According to the study of adsorption in HSE06 (starting from r2SCAN's structures), the (100) surface of Ga4Al2O9 (space group C2/m) (remark: at this coverage) has an adsorption energy E$_{ads}$ of H at the HSE06 level of 1.54 eV.
According to the study of adsorption in HSE06 (starting from r2SCAN's structures), the (110) facet of orthorhombic PdSn$_2$ (space group #64) has an adsorption energy E$_{ads}$ of H at the HSE06 level of 0.29 eV, an adsorption energy E$_{ads}$ of CO calculated with the HSE06 hybrid functional of -0.70 eV and an atomic hydrogen adsorption energy minus CO adsorption energy with the HSE06 hybrid functional of 0.99 eV.
At the the study of adsorption in HSE06 (starting from r2SCAN's structures) level, the (010) surface of MoGaAl (space group Cmcm) shows an adsorption energy E$_{ads}$ of H at the HSE06 level of -0.29 eV.
According to the study of adsorption in HSE06 (starting from r2SCAN's structures), the (0001) facet of hexagonal Nb$_3$Al$_2$C$_2$ (space group #194) has an adsorption energy E$_{ads}$ of H at the HSE06 level of -0.42 eV.
At the the study of adsorption in HSE06 (starting from r2SCAN+rVV10's structures) level, the (110) facet of tetragonal MgIn$_2$Se$_4$ (space group #82) shows an adsorption energy E$_{ads}$ of H at the HSE06 level of 0.52 eV.
At the the study of adsorption in HSE06 (starting from r2SCAN's structures) level, the (116) facet of HfGa2-type TiAl$_2$ shows an adsorption energy E$_{ads}$ of H at the HSE06 level of -0.86 eV, an adsorption energy E$_{ads}$ of N at the HSE06 level of -2.06 eV and a ΔΔE_ads(H − N) from HSE06 hybrid DFT of 1.19 eV.
At the the study of adsorption in HSE06 (starting from r2SCAN+rVV10's structures) level, the (110) facet of tetragonal CuInGeS$_4$ (space group #82) shows an adsorption energy E$_{ads}$ of H at the HSE06 level of 0.10 eV.
According to the study of adsorption in HSE06 (starting from r2SCAN's structures), the (001) facet of monoclinic Ni$_{10}$Co$_5$OsTe$_{32}$ (space group #12) has an adsorption energy E$_{ads}$ of H at the HSE06 level of -0.31 eV, an adsorption energy E$_{ads}$ of S at the HSE06 level of 0.52 eV and a ΔΔE_ads(H − S) from HSE06 hybrid DFT of -0.83 eV.
At the the study of adsorption in HSE06 (starting from r2SCAN's structures) level, the (112) facet of tetragonal NiB (space group #141) shows an adsorption energy E$_{ads}$ of H at the HSE06 level of -0.38 eV, an adsorption energy E$_{ads}$ of CO calculated with the HSE06 hybrid functional of -1.15 eV and an atomic hydrogen adsorption energy minus CO adsorption energy with the HSE06 hybrid functional of 0.77 eV.
According to the study of adsorption in HSE06 (starting from r2SCAN's structures), the (0001) facet of trigonal Pt$_3$AsSe$_5$ (space group #157) (remark: at this coverage) has an adsorption energy E$_{ads}$ of H at the HSE06 level of -0.12 eV, an adsorption energy E$_{ads}$ of S at the HSE06 level of 0.65 eV and a ΔΔE_ads(H − S) from HSE06 hybrid DFT of -0.77 eV.
At the the study of adsorption in HSE06 (starting from r2SCAN's structures) level, the (10-12) surface of Nb5N6 (space group P63/mcm) shows an adsorption energy E$_{ads}$ of H at the HSE06 level of -0.79 eV.
At the the study of adsorption in HSE06 (starting from r2SCAN's structures) level, the (010) facet of monoclinic Cu$_2$SiS$_3$ (slab: large) shows an adsorption energy E$_{ads}$ of H at the HSE06 level of -0.93 eV.
At the the study of adsorption in HSE06 (starting from r2SCAN's structures) level, the (001) facet of tetragonal Ni$_2$Sn (space group #139) shows an adsorption energy E$_{ads}$ of H at the HSE06 level of 0.00 eV, an adsorption energy E$_{ads}$ of CO calculated with the HSE06 hybrid functional of -1.37 eV and an atomic hydrogen adsorption energy minus CO adsorption energy with the HSE06 hybrid functional of 1.38 eV.
At the the study of adsorption in HSE06 (starting from r2SCAN+rVV10's structures) level, the (010) facet of orthorhombic Rb$_2$CoSe$_2$ (space group #72) shows an adsorption energy E$_{ads}$ of H at the HSE06 level of 1.38 eV.
According to the study of adsorption in HSE06 (starting from r2SCAN's structures), the (0001) facet of rhombohedral Zr$_3$Sn$_2$N$_2$ (space group #166) has an adsorption energy E$_{ads}$ of H at the HSE06 level of 0.01 eV, an adsorption energy E$_{ads}$ of OH calculated with the HSE06 hybrid functional of 0.27 eV and an atomic hydrogen adsorption energy minus OH adsorption energy with the HSE06 hybrid functional of -0.26 eV.
At the the study of adsorption in HSE06 (starting from r2SCAN+rVV10's structures) level, the ($\bar{2}$13) facet of triclinic Ba$_{19}$Se$_{21}$ (space group #2) shows an adsorption energy E$_{ads}$ of H at the HSE06 level of 0.47 eV.
According to the study of adsorption in HSE06 (starting from r2SCAN+rVV10's structures), the (0001) facet of rhombohedral Cr$_2$Ta$_2$O$_{11}$ (space group #166) has an adsorption energy E$_{ads}$ of H at the HSE06 level of -1.12 eV.
At the the study of adsorption in HSE06 (starting from r2SCAN's structures) level, the (111) facet of tetragonal NiCuZn$_2$ (space group #123) (slab: large) shows an adsorption energy E$_{ads}$ of H at the HSE06 level of -0.38 eV, an adsorption energy E$_{ads}$ of CH$_3$ calculated with the HSE06 hybrid functional of 0.97 eV and an atomic hydrogen adsorption energy minus CH$_3$ adsorption energy with the HSE06 hybrid functional of -1.34 eV.
According to the study of adsorption in HSE06 (starting from r2SCAN's structures), the (010) facet of monoclinic LiCu$_3$ZnSi$_2$S$_7$ (space group #9) (slab: large) (remark: at this coverage) has an adsorption energy E$_{ads}$ of H at the HSE06 level of -0.18 eV.
According to the study of adsorption in HSE06 (starting from r2SCAN's structures), the (101) facet of tetragonal Pt$_2$Si has an adsorption energy E$_{ads}$ of H at the HSE06 level of 0.03 eV, an adsorption energy E$_{ads}$ of S at the HSE06 level of -0.31 eV and a ΔΔE_ads(H − S) from HSE06 hybrid DFT of 0.33 eV.
At the the study of adsorption in HSE06 (starting from r2SCAN's structures) level, the (001) facet of tetragonal MgFe$_2$O$_4$ (space group #91) shows an adsorption energy E$_{ads}$ of H at the HSE06 level of -2.46 eV.
At the the study of adsorption in HSE06 (starting from r2SCAN's structures) level, the (001) facet of monoclinic Cu$_7$Pd$_{24}$InS$_{14}$ (space group #8) shows an adsorption energy E$_{ads}$ of H at the HSE06 level of -0.45 eV.
According to the study of adsorption in HSE06 (starting from r2SCAN's structures), the (0001) surface of V3AuB5 (space group P-3m1) has an adsorption energy E$_{ads}$ of H at the HSE06 level of 0.24 eV, an adsorption energy E$_{ads}$ of CO calculated with the HSE06 hybrid functional of -0.42 eV and an atomic hydrogen adsorption energy minus CO adsorption energy with the HSE06 hybrid functional of 0.66 eV.
According to the study of adsorption in HSE06 (starting from r2SCAN's structures), the (110) facet of cubic NiCuZnGa (space group #216) has an adsorption energy E$_{ads}$ of H at the HSE06 level of -0.31 eV.